Calculated properties

Calculations on rhombohedral ScTi3Mn8 (space group R3m, no. 160) with DFT-PBEsol yield a largest local moment of 0.52 μ_B, a μ_0M_s of 0.27 T, an absolute DOS spin polarization at E_F of 34 % and an energy advantage of parallel spin alignment over the best alternative arrangement of 6 meV per magnetic atom.
Calculations on cubic K4FeTe3 (space group P2_13, no. 198) with DFT-r2SCAN yield a largest local moment of 3.30 μ_B, a μ_0M_s of 0.00 T and an energy advantage of parallel spin alignment over the best alternative arrangement of -1 meV per magnetic atom.
Calculations on triclinic Mn2Re4O16(O2)·12H2O (space group P-1, no. 2) with r²SCAN+rVV10 yield a largest local moment of 3.21 μ_B, a μ_0M_s of 0.00 T and an energy advantage of parallel spin alignment over the best alternative arrangement of -23 meV per magnetic atom.
Calculations on tetragonal Ni2Pt3 (space group I4/mmm, no. 139) with DFT-r2SCAN yield a largest local moment of 1.02 μ_B, a μ_0M_s of 0.51 T, an absolute DOS spin polarization at E_F of 59 % and an energy advantage of parallel spin alignment over the best alternative arrangement of 13 meV per magnetic atom.
Calculations on cubic SrCr3O4 (space group Pm-3n, no. 223) with r²SCAN+U yield a largest local moment of 2.91 μ_B and a μ_0M_s of 0.00 T.
With r²SCAN+U, we obtain for orthorhombic MnFe4In5O15 (space group Cmcm, no. 63) (remark: the magnetic order is undecided) a largest local moment of 3.85 μ_B, a μ_0M_s of 0.16 T and an energy advantage of parallel spin alignment over the best alternative arrangement of -183 meV per magnetic atom.
Calculations on monoclinic Y2TaPdS6 (space group P2_1/c, no. 14) with r²SCAN+rVV10 (remark: the magnetic order is undecided) yield a largest local moment of 0.13 μ_B, a μ_0M_s of 0.00 T, an absolute DOS spin polarization at E_F of 0.00 % and an energy advantage of parallel spin alignment over the best alternative arrangement of 0.0 meV per magnetic atom.
With DFT-r2SCAN, we obtain for tetragonal Mg2CoRh5B2 (space group P4/mbm, no. 127) a largest local moment of 2.32 μ_B, a μ_0M_s of 0.30 T, an absolute DOS spin polarization at E_F of 26 % and an energy advantage of parallel spin alignment over the best alternative arrangement of 7 meV per magnetic atom.